DFT results

Compound & Space group & System & Theory & Remark & Formation energy [eV] \\
\hline
NbCo2Al3 & P4/mmm & neutral Co-site vacancy (V_Co), vs. pure elements, 24 atoms/cell & PBEsol & - & 1.28 \\
Sc6PtTe2 & P31m & neutral antisite Pt on the Te sublattice (Pt_Te), vs. pure elements, 27 atoms/cell & PET-OMat-S (machine-learned potential) & - & 0.29 \\
Co8Cu & I4/mmm & neutral Co-site vacancy (V_Co) (next to 11 Co and 1 Cu), in the copper-rich limit, using a cell of 27 atoms & r2SCAN & - & 1.67 \\
SrZnSi & P63/mmc & neutral C interstitial, 24-atom cell, from the pure elements & AM05 & doubtful: it includes the strain energy of another functional's geometry & 2.45 \\